Simulation summary

La2BiO2 (No. 139), geometry optimized at the r²SCAN level by PBEsol + Boltzmann transport with a constant relaxation time (remark: the same calculation in r2SCAN missed its lab check on Hall coefficients for a constant mean free path; so anisotropic that a polycrystal's value can lie far from the mean; numerically unsure, as it hardly conducts in one direction) -> ordinary weak-field Hall coefficient at 295 K (negative if electron-like) (field along a) 12.1 ×10⁻¹⁰ m³/C, ordinary weak-field Hall coefficient at 295 K (negative if electron-like) (field along c) 0.510 ×10⁻¹⁰ m³/C, ordinary weak-field Hall coefficient at 295 K (negative if electron-like) (averaged over directions) 8.25 ×10⁻¹⁰ m³/C
gas-phase reaction BMe → B + Me by a collision-limit estimate on CCSD(T)//PBE0-D3(BJ) (remark: not checked against measurements) -> log10 of an upper bound on the high-pressure rate constant in s⁻¹ (200 °C) -24.8, log10 of an upper bound on the high-pressure rate constant in s⁻¹ (300 °C) -17.5, log10 of an upper bound on the high-pressure rate constant in s⁻¹ (400 °C) -12.4
argutite (germanium dioxide), As–H defect pair (As_Ge–H_i), ground-state structure at each charge state q by HSE06 hybrid DFT (remark: not checked against measurements) -> relaxation volume (charge 0) 12.8 Å³, slope of the formation energy with tensile biaxial strain in the (001) plane (charge 0) -223 meV/%, slope of the formation energy with tensile strain under uniaxial stress along [100] (charge 0, minimum over orientations) -94 meV/%, slope of the formation energy with tensile strain under uniaxial stress along [100] (charge 0, maximum over orientations) -29 meV/%
reaction CCHC* → CHC* + C* on Ru(0001) precovered with 3.9 CN per nm², 1.02 nm² of surface per periodic cell by RPBE//rev-vdW-DF2 (remark: the layer rearranges into a higher form than its reference, and a lower one may exist) -> activation barrier from the adsorbed reactant 1.22 eV
GaCl3 adsorbed on bare CoSi2(111), ending in a Si-Co-Si trilayer, coverage 0.91 per nm², intact by r2SCAN+rVV10 (remark: partly dissociated, with a bond stretched by over 18%; at best metastable, as a reacted form is lower in r2SCAN+rVV10) -> net Bader charge on the adsorbate -0.86 e, work function change on adsorption 0.15 eV
amorphous Si2N2O surface with 1.7 NH2/nm², 3.4 OH/nm² and 3.4 NH/nm², etch step (*NH)2(*O)Si(OH) + HF(g) → (*NH)2(*O)SiF + H2O(g) (HF replacing OH), fourfold-coordinated Si, initially 1.62/1.66 Å from its O neighbors and 1.70/1.73 Å from its N neighbors, 1.62 Å bond dissociates, 1.18 nm² simulation cell by r2SCAN+rVV10 (remark: one patch of a glass that a learned potential made; one site of one small amorphous model; the surface is metastable, as it has a lower form) -> highest occupied level of the slab (before the step, relative to vacuum) -5.58 eV, lowest unoccupied level of the slab (before the step, relative to vacuum) -1.14 eV
bare copper(111), reaction Si(nPr)(OMe)3 → C6H15O3Si* + H* (by C-H scission; Si(nPr)(OMe)3 = trimethoxy(propyl)silane), cell footprint 1.48 nm² by r2SCAN+rVV10 -> Bader charge of the reacting Cu atom at the transition state 0.15 e, Bader charge of the reacting C atom at the transition state -0.98 e, Bader charge of the reacting H atom at the transition state -0.12 e
short-circuited Mo(111)/wurtzite Al0.86Sc0.14N(0001)/Mo(111) capacitor, t = 8 cation layers, ordered zigzag chains of minority cations, bcc Mo strained to film, monodomain, abrupt interfaces by TASK on r2SCAN+rVV10 geometries (remark: the same calculation in r2SCAN+rVV10 missed its lab check; the electrode is strained by up to 5.8%; includes any change in the interface's bonding) -> change in the electron barrier on polarization switching (pointing away from the electrode minus toward it) 0.28 eV
rock salt AlN with Mg on 16.7% of the cation sites and Si on 16.7% of the cation sites, stress-free, one quasi-random Al32Mg8Si8N48 cell by HSE06 on r2SCAN+rVV10 geometries (remark: this method missed its lab check) -> theoretical band gap (counting any defect levels) 5.0 eV
Si(001)-(2×1), bare except at the reaction site, reaction SiH2* → SiH* + H* (decomposition of an adsorbed fragment; the group's H moves to a surface Si atom that is two bonds from its site) bridging the two atoms of one dimer (Si and Ge), cell cross-section 2.36 nm² parallel to the surface by HSE06-D3(BJ)//r2SCAN+rVV10 (remark: not checked against measurements; the path was followed in a higher electronic state) -> reaction energy 0.08 eV
the gas-phase dissociative electron attachment e⁻ + SeHBr → SeBr + H⁻ by PBE0-D3(BJ)//ωB97X-D3(BJ) (remark: not checked against measurements) -> thermochemical threshold energy at 0 K 2.30 eV
polar orthorhombic (Pca21) HfO2 with Sc on 12.5% of the cation sites and F on 6.25% of the anion sites, stress-free, one quasi-random Hf28Sc4O60F4 cell, uniform polarization reversal with the polar and spacer layers swapping roles by HSE06 on r2SCAN+rVV10 geometries (remark: not checked against measurements; may be too low, as this method's own top may lie elsewhere; another path to the same state is lower) -> switching barrier 72.1 meV per formula unit
TaP (tantalum phosphide) (No. 109), unsupported 1.74-nm-thick nanosheet with (112) faces, made, asymmetric slab of 16 atomic layers, Ta-terminated top surface, T = 300 K, transport along [1-10] by RPBE on rescaled r2SCAN geometries (remark: not checked against measurements; functionals differ widely on its moments) -> ballistic conductance per width (Fermi level shifted by -0.2 eV) 2.65 G₀/nm, ballistic conductance per width (Fermi level shifted by -0.1 eV) 3.68 G₀/nm, ballistic conductance per width (Fermi level shifted by +0.1 eV) 3.27 G₀/nm, ballistic conductance per width (Fermi level shifted by +0.2 eV) 3.40 G₀/nm
amorphous indium gallium zinc oxide with an atomic ratio of In:Ga:Zn = 2:1:3, O atom (neighbours Zn at 2.01 Å (which has 4 O), Zn at 2.04 Å (5 O), In at 2.12 Å (5 O), In at 2.15 Å (5 O); 2.12 Å from the defect) at an O vacancy (charge +2; the missing O was bonded to 1 In, 1 Ga and 2 Zn; nearest metals Zn at 1.8 Å, In at 2.1 Å, Zn at 2.5 Å, Ga at 2.7 Å and Zn at 3.1 Å) by HSE06 ΔSCF on r2SCAN geometries (remark: not checked against measurements; a learned potential made the glass; includes a lasting rearrangement of the glass; without the cell's charged background, about 0.2 eV higher per unit of positive charge) -> core-level O 1s binding-energy shift (relative to its element's mean in the defect-free film) 0.27 eV
vapor-phase ligand metathesis of CrO2Cl2 with Si2H6 giving CrH(O)2Cl and SiH3SiH2Cl by transition-state theory with Eckart tunneling on PBE0-D3(BJ)//ωB97X-D3(BJ) (remark: not checked against measurements) -> log10 of the rate constant in cm³ molecule⁻¹ s⁻¹ (100 °C, high-pressure limit) -27.1, log10 of the rate constant in cm³ molecule⁻¹ s⁻¹ (200 °C, high-pressure limit) -24.4, log10 of the rate constant in cm³ molecule⁻¹ s⁻¹ (300 °C, high-pressure limit) -22.6, log10 of the rate constant in cm³ molecule⁻¹ s⁻¹ (400 °C, high-pressure limit) -21.3
Ta(NH)I2* → TaI2* + NH* on the N-terminated ε-TaN(10-11) surface by harmonic transition-state theory on optB88-vdW//rev-vdW-DF2 (remark: the same calculation in rev-vdW-DF2 missed its lab check on barriers; the saddle has no imaginary mode on a rigid slab) -> log10 of the forward rate constant in s⁻¹ (200 °C) 1.7, log10 of the forward rate constant in s⁻¹ (300 °C) 3.6, log10 of the forward rate constant in s⁻¹ (400 °C) 4.9, log10 of the backward rate constant in s⁻¹ (300 °C, per site at unit coverages) 7.5